First-principles data

MgHgZn2Se4 [I-42m], Al_Mg by HSE06 => (+/0) defect level above the top of the valence band 1.96 eV, (+/0) defect level below the bottom of the conduction band 0.02 eV
Sr0.35Ca0.65WO4 [I41/a], random alloy by r2SCAN => enthalpy of mixing 5.5 meV per atom, interaction parameter Ω 0.146 eV per shared site, density ρ 6.21 g/cm3, (V − V_Vegard)/V_Vegard 0.1 %
CaAgAu2Ga2 (01-12) surface [P-3m1], outermost layer Au, subsurface Ga by r2SCAN => work function φ 3.6 eV
HP3-SiS2 (112) surface, outermost layer half a plane of S, subsurface S and Si, from the bulk band edges by HSE06 => ionization potential (IP) 7.5 eV
Ca2MgO3 [P-3m1], V_O, Wyckoff position 2d (1/3, 2/3, 0.85), most favorable growth conditions for the defect by r2SCAN with HSE06 band edges (remark: further charges may be stable) => formation energy in the +2 charge state with the Fermi level at the valence band maximum -5.28 eV, formation energy in the +1 charge state with the Fermi level at the valence band maximum -2.76 eV, formation energy in the 0 charge state with the Fermi level at the valence band maximum 1.20 eV
Al2SiTe [I-42d], V_Te by r2SCAN+rVV10 with HSE06 band edges => ZPL energy for electron capture by the +1 charge state 0.98 eV, d_FC (electron capture, initial charge state +1) 0.44 eV, mean phonon energy ħω for electron capture at q = +1 13 meV, Huang–Rhys factor (lower bound) for electron capture in the +1 charge state 33.6, classical activation energy for non-radiative electron capture by a centre of charge +1 0.17 eV, emission peak energy for radiative electron capture in charge state +1 0.54 eV
anti-ReO3 Cu3N (110) surface, outermost layer CuN, subsurface 2 Cu, from the bulk band edges by r2SCAN => electron affinity χ 5.4 eV
zinc-blende BN, C_B by HSE06 (remark: shallow levels aren't counted) => highest thermodynamically stable charge state 1 e, lowest stable charge state -1 e
ordered ZnSe0.25S0.75 [P-43m], S_i by r2SCAN with HSE06 band edges => no. of unpaired e⁻ (charge +1) 1, no. of unpaired e⁻ (charge 0) 0.00, no. of unpaired e⁻ (charge -2) 0.00
AgCuInGaTe4 (101) surface [I-4], outermost layer Cu, subsurface Te, from the bulk band edges by HSE06 => ionization potential (IP) 5.3 eV
TiW7 [P4/mmm], dilute Hf impurity by r2SCAN (remark: it replaces Ti) => dissolution enthalpy under solute-saturated conditions 0.72 eV, volume change 4.2 Å³ per solute atom
Ti3RuO8 [Immm], (001) surface, ending in 2 O over Ti3RuO4 by r2SCAN => azimuthally averaged tensile surface stress 1.6 N/m
Sr2ZnP2 [Cmc21], P vacancy, site 4a at 0 0.44 0.8 by HSE06 (remark: further charges may be stable) => (2+/+) defect level above the top of the valence band 0.57 eV, (2+/+) defect level below the bottom of the conduction band 0.98 eV, (+/0) defect level above the top of the valence band 1.23 eV, (+/0) defect level below the bottom of the conduction band 0.32 eV, (0/−) defect level above the top of the valence band 1.45 eV, (0/−) defect level below the bottom of the conduction band 0.09 eV
α-ZrI2 [P21/m], Te on I's site, site 2e at 0.95 0.25 0.65 by HSE06 => (0/−) defect level above the top of the valence band 0.52 eV, (0/−) defect level below the bottom of the conduction band 0.13 eV
LiTbSe2 (0001) surface [R-3m], outermost layer half a plane of Li, subsurface Se by r2SCAN (remark: 4f levels left out) => calculated E_g(surface) 1.91 eV
Mg13Al14 [Im-3m], (211) surface, ending in MgAl (out of MgAl3) over Al, Mg2Al2, 2 Al (out of MgAl3) and 2 Mg by r2SCAN => surface energy 0.7 J/m^2
CaSn(BO3)2 [R-3], Ca on Sn's site by r2SCAN with HSE06 band edges (remark: further charges may be stable) => no. of unpaired e⁻ (charge -1) 1, no. of unpaired e⁻ (charge -2) 0.00
Mg2C3 [C2/m], P_C, 4i site at (0.2, 0, 0.24), under the growth conditions most favorable for the defect by r2SCAN with HSE06 band edges (remark: further charges may be stable) => formation energy in the +1 charge state with the Fermi level at the valence band maximum 1.71 eV, formation energy in the 0 charge state with the Fermi level at the valence band maximum 3.09 eV, formation energy in the -1 charge state with the Fermi level at the valence band maximum 4.29 eV
KNaTe [Pnma], V_K, at the defect's most favorable μ limit by r2SCAN+rVV10 with HSE06 band edges (remark: further charges may be stable) => formation energy in the 0 charge state with the Fermi level at the valence band maximum 0.95 eV, formation energy in the -1 charge state with the Fermi level at the valence band maximum 1.63 eV
YZnAsO [P4/nmm], C on As's site by HSE06 => (0/−) defect level above the top of the valence band 0.00 eV, (0/−) defect level below the bottom of the conduction band 1.79 eV
LiTaO2 [P63/mmc], Li vacancy by HSE06 => (0/−) defect level above the top of the valence band 0.05 eV, (0/−) defect level below the bottom of the conduction band 2.64 eV
La5Si2P2 (110) surface [Cmce], outermost layer La, subsurface Si by r2SCAN+rVV10 => work function φ 2.9 eV
cubic Sr2Si [Fm-3m], (111) surface, ending in Sr over Si, from the bulk band edges by HSE06 => ionization potential (IP) 2.6 eV
α-Al2O3 [R-3c], Ca_Al-Cu_i pair by HSE06 (remark: the host may rearrange around Ca_Al–Cu_i(-2); the host may rearrange around Cu_i(-1)) => E_bind (E_F at the CBM, energy cost of separating the pair) 0.36 eV
Sr5Ge2N6 [C2/c], Sr_i, host decomposition products as atomic reservoirs by r2SCAN with HSE06 band edges (remark: further charges may be stable) => formation energy for E_F in the middle of the band gap 1.64 eV
4H-SiC, diffusion of interstitial Ga, singly positive by RPA+ on r2SCAN's orbitals (remark: this method missed its lab check) => migration barrier in the (0 0 1) plane 1.76 eV
Nb2PS10 [P21212], F_S, Wyckoff position 4c at (0.19, 0.72, 0.07), growth conditions giving the defect its lowest formation energy by r2SCAN+rVV10 with HSE06 band edges (remark: further charges may be stable) => formation energy for E_F in the middle of the band gap 1.39 eV
In3AsP2 [Cc], (010) surface, ending in In2AsP over In2P2, from the bulk band edges by r2SCAN+rVV10 => electron affinity χ 4.6 eV
Mg2Ti3O8 [P63mc], V_Ti by r2SCAN with HSE06 band edges => ZPL energy for electron capture by the -3 charge state 2.27 eV, d_FC (electron capture, initial charge state -3) 1.12 eV, mean phonon energy ħω for electron capture at q = -3 62 meV, Huang–Rhys factor (lower bound) for electron capture in the -3 charge state 18.0, classical activation energy for non-radiative electron capture by a centre of charge -3 0.30 eV, emission peak energy for radiative electron capture in charge state -3 1.16 eV
Ba2SiSe4 [P21/m], V_Si by r2SCAN+rVV10 with HSE06 band edges => no. of unpaired e⁻ (charge +2) 0.00, no. of unpaired e⁻ (charge +1) 1, no. of unpaired e⁻ (charge 0) 0.00, no. of unpaired e⁻ (charge -2) 0.00, no. of unpaired e⁻ (charge -3) 1, no. of unpaired e⁻ (charge -4) 0.00
Ag2Mg3Br8 [C2/m] by r2SCAN+rVV10 => enthalpy of formation -1.3 eV per atom
Na4Pt3TiO8 [C2/m] by r2SCAN => minimum titanium–oxygen bond distance d_min 1.95 Å, minimum platinum–oxygen bond distance d_min 2.03 Å, minimum sodium–oxygen bond distance d_min 2.27 Å